DFT results

compound, symmetry, system, functional, remark, largest host-atom relaxation distance [Å]
NaLiGa8, C2/m, "neutral lithium self-interstitial (Li(i)), 30-atom supercell", r2SCAN meta-GGA, -, 1.282
WO3, Cmmm, "neutral Cu interstitial, under +0.75% of biaxial strain in the (110) plane, 32-atom cell", DFT (PBEsol), -, 0.042
Y2Ni8GaAl, Cmmm, "neutral carbon interstitial (C(i)), 36-atom supercell", DFT (PBEsol), -, 0.490
TiSnS2Se2, P3m1, "neutral copper interstitial (Cu(i)), 24-atom supercell", r2SCAN+D3(BJ), -, 0.202
Zr3TiO8, I-42m, "neutral titanium self-interstitial (Ti(i)), 24-atom supercell", DFT (PBEsol), -, 0.241
Ga8Se7S, P1, "neutral H interstitial, 32-atom cell", PBE+D3(BJ), -, 0.520
petříčekite (copper diselenide), -, "neutral selenium self-interstitial (Se(i)), 24-atom supercell", DFT (PBEsol), -, 0.711
GaN (gallium(III) nitride), -, "neutral hydrogen interstitial (H(i)), 36-atom supercell", DFT (PBEsol), -, 0.463
SnSi3Ge4, I-42m, "neutral germanium self-interstitial (Ge(i)), 32-atom supercell", r2SCAN meta-GGA, -, 0.205
Hf5CN4, R-3m, "neutral O interstitial, 30-atom cell", r2SCAN meta-GGA, -, 0.327
Mo4GaSe4S4, Cm, "neutral gallium self-interstitial (Ga(i)), 26-atom supercell", DFT (PBEsol), -, 0.333
WMo3N2, Pmm2, "neutral carbon interstitial (C(i)), 24-atom supercell", DFT-LDA, -, 0.171
MgZnSi2O6, R3, "neutral fluorine interstitial (F(i)), 40-atom supercell", DFT (PBEsol), -, 1.016
Hf4C3N, Pm-3m, "neutral O interstitial, 32-atom cell", r2SCAN meta-GGA, -, 0.319
Nb5Sb4, I4/m, "neutral oxygen interstitial (O(i)), 27-atom supercell", DFT (PBE), -, 0.277
δ′-Ti2N, I41/amd, "neutral Ti interstitial, 30-atom cell", DFT (PBEsol), -, 0.946
L10 PdZn, P4/mmm, "neutral hydrogen interstitial (H(i)), 32-atom supercell", DFT (PBEsol), -, 0.170
Hg2SO4 (mercurous sulphate), P2/c, "neutral mercury vacancy (V(Hg)), 28-atom supercell", r2SCAN+D3(BJ), -, 0.594
Ga2S2Te, I41md, "neutral lithium interstitial (Li(i)), 30-atom supercell", DFT (PBEsol), -, 0.131
MoAlB MAB phase, -, "neutral boron vacancy (V(B)), 30-atom supercell", r2SCAN meta-GGA, -, 0.096
Cd3S2Se, P3m1, "neutral cadmium self-interstitial (Cd(i)), 36-atom supercell", DFT (PBE), -, 0.163
4H-zinc(II) sulfide, P63mc, "neutral sulfur self-interstitial (S(i)), 32-atom supercell", DFT (PBEsol), -, 1.154
Mg3Ni20B6, Fm-3m, "neutral nickel self-interstitial (Ni(i)), 29-atom supercell", DFT (PBEsol), -, 0.132
α-quartz silicon dioxide, P3121, "neutral lithium interstitial (Li(i)), 27-atom supercell", DFT (PBEsol), -, 0.174
LuNi2B2C (lutetium nickel borocarbide), I4/mmm, "neutral carbon self-interstitial (C(i)), 30-atom supercell", DFT-LDA, -, 0.114
ScInGa2O6, R3, "neutral scandium self-interstitial (Sc(i)), 40-atom supercell", DFT (PBEsol), -, 0.544
CdZnSSe, P3m1, "neutral hydrogen interstitial (H(i)), 36-atom supercell", DFT (PBEsol), -, 1.239
CdO (cadmium(II) oxide), F-43m, "neutral hydrogen interstitial (H(i)), 32-atom supercell", DFT (PBEsol), -, 0.584
In2GaAlO4, P-3m1, "neutral aluminum self-interstitial (Al(i)), 32-atom supercell", DFT (PBEsol), -, 1.855
O3-NaCoO2, R-3m, "neutral O interstitial, 28-atom cell", DFT (PBEsol), -, 0.530
In4AlAsP4, Cm, "neutral lithium interstitial (Li(i)), 30-atom supercell", r2SCAN meta-GGA, -, 0.096
WTiMo2S8, P-6m2, "neutral argon interstitial (Ar(i)), 36-atom supercell", r2SCAN+D3(BJ), doubtful: a label or description may not fit the structure that was computed, 1.232